Calculated properties

formula & symmetry & case & method & result \\
\hline
ZrTi3As4 & P3m1 & - & r2SCAN & volume 18.1 Å³ per atom \\
anatase-type zirconium oxide & - & gap: G0W0 & G₀W₀@r2SCAN & calculated smallest direct gap from G₀W₀, neglecting the electron–hole interaction 6.43 eV \\